According to r2SCAN, the neutral point defect Va(N) (next to 3 Al and 1 Ga) in monoclinic ordered In0.25Ga0.25Al0.5N (Pm, #6) (32-atom cell, chemical potentials of the pure elements) has a formation energy E_f of 5.9 eV.

According to SevenNet-l3i5 (machine-learned potential), the neutral point defect Al(Ti) in trigonal Al2C2TiV3 (P3m1, #156) (32-atom cell, chemical potentials of the pure elements) has a formation energy E_f of 1.5 eV.

According to PET-OMAD-S (machine-learned potential), the neutral point defect Se(Ta) in hexagonal MoSe4Ta (P-6m2, #187) (24-atom cell, chemical potentials of the pure elements) (remark: doubtful: it includes the strain energy of another functional's geometry) has a formation energy E_f of 3.8 eV.

According to PET-MAD-S 1.6 (machine-learned potential), the neutral point defect Au(Ag) (next to 12 Ag) in hexagonal Ag3Au (P-6m2, #187) (36-atom supercell, Ag-rich conditions) has a formation energy E_f of -0.1 eV.

At the MACE-MPA-0 (machine-learned potential) level, the neutral point defect Va(Hf) (site 1 of 2) in monoclinic ordered Hf0.5Zr0.25Ti0.25O2 (Pm, #6) (24-atom cell, chemical potentials of the pure elements) shows a formation energy E_f of 14.4 eV.

At the SevenNet-0 (machine-learned potential) level, the neutral point defect Va(N) (site 2 of 6) in trigonal GaIn2N3 (P3m1, #156) (36-atom cell, chemical potentials of the pure elements) shows a formation energy E_f of 1.0 eV.

At the PBEsol level, the neutral point defect Al(Li) (next to 4 Al and 4 Li) in cubic AgAlLi2 (F-43m, #216) (32-atom cell, chemical potentials of the pure elements) shows a formation energy E_f of 0.0 eV.

At the WC level, a neutral H interstitial in HfRh3 (Pm-3m) (32-atom cell, Rh-rich) (remark: doubtful: it includes the strain energy of another functional's geometry) shows a formation energy E_f of -0.9 eV.

According to r2SCAN, a neutral As-on-In antisite (site 5 of 5) in In5GaPAs5 (P3m1) (36-atom cell, from the pure elements) has a formation energy E_f of 2.1 eV.

At the PBEsol level, the neutral point defect Va(Au) in tetragonal Au2O4Sr (I41/a, #88) (28-atom cell, chemical potentials of the pure elements) shows a formation energy E_f of 4.5 eV.

At the PBE+D3 level, a neutral Si vacancy (site 3 of 3) in SnSi5C6 (R3) (24-atom cell, from the pure elements) (remark: doubtful: it includes the strain energy of another functional's geometry) shows a formation energy E_f of 7.7 eV.

At the PBE+D3(BJ) level, the neutral point defect Va(S) (site 2 of 3) in orthorhombic ordered MoS1.5Se0.5 (Pmn21, #31) (24-atom cell, chemical potentials of the pure elements) shows a formation energy E_f of 3.4 eV.

At the PET-OMat-S (machine-learned potential) level, a neutral Ga vacancy (site 3 of 5) in InGa5P2As4 (P3m1) (36-atom cell, from the pure elements) shows a formation energy E_f of 1.4 eV.

According to r2SCAN, the neutral point defect Va(Cs) in cubic CdCs2F6Pb (Fm-3m, #225) (40-atom cell, chemical potentials of the pure elements) (remark: doubtful: it includes the strain energy of another functional's geometry) has a formation energy E_f of 5.0 eV.

At the MACE-MPA-0 (machine-learned potential) level, the neutral point defect H(i) in hexagonal carborundum (SiC) (P63/mmc, #194) (48-atom supercell, C-rich conditions) shows a formation energy E_f of 1.3 eV.

At the PET-OMAD-S (machine-learned potential) level, the neutral point defect Va(Ge) in tetragonal Cu2Ge2Sr (I4/mmm, #139) (25-atom cell, chemical potentials of the pure elements) shows a formation energy E_f of 2.0 eV.

According to PBE, the neutral point defect Cu(P) in hexagonal CuPSr (P63/mmc, #194) (24-atom cell, chemical potentials of the pure elements) (remark: doubtful: it includes the strain energy of another functional's geometry) has a formation energy E_f of 3.2 eV.

At the PET-OMAD-S (machine-learned potential) level, the neutral point defect Va(Si) (site 2 of 4) in trigonal ordered Si0.5Ge0.5 (P3m1, #156) (32-atom supercell, Si-rich conditions) shows a formation energy E_f of 2.5 eV.

At the PBEsol level, a neutral C vacancy (site 1 of 6) in PbSi5C6 (Pm) (24-atom cell, from the pure elements) shows a formation energy E_f of 1.6 eV.

According to PET-MAD-S 1.6 (machine-learned potential), the neutral point defect Va(N) (site 1 of 3) in hexagonal ordered Hf0.5Zr1.5NbN3 (P-6m2, #187) (48-atom cell, chemical potentials of the pure elements) has a formation energy E_f of 3.8 eV.

At the TPSS level, the neutral point defect Va(O) (site 2 of 2) in hexagonal silicon(IV) oxide (SiO2) (P6322, #182) (36-atom supercell, Si-rich conditions) (remark: doubtful: it includes the strain energy of another functional's geometry) shows a formation energy E_f of 0.9 eV.

At the PW91 level, the neutral point defect Va(Al) in trigonal ordered Ga0.5Al0.5N (P3m1, #156) (36-atom cell, chemical potentials of the pure elements) (remark: doubtful: it includes the strain energy of another functional's geometry) shows a formation energy E_f of 9.2 eV.

At the PBEsol level, a neutral Ti vacancy in TiSi (Cmmm) (32-atom cell, Ti-rich) shows a formation energy E_f of 1.7 eV.

According to PBEsol, the neutral point defect Va(O) in hexagonal AuNiO2 (P63/mmc, #194) (32-atom cell, chemical potentials of the pure elements) (remark: doubtful) has a formation energy E_f of 2.1 eV.